Calculated properties

Sc2Pd2Ga [Immm], neutral antisite gallium on the palladium sublattice, 30-atom cell, from the pure elements by DFT-r2SCAN -> defect formation enthalpy ΔHf 0.7 eV
Ta3Ni4 [I4/mmm], (100)-oriented surface, 6.3 Å film by r2SCAN+rVV10 -> density of states N(E) averaged over approximately EF ± 0.2 eV 0.953 states/eV per atom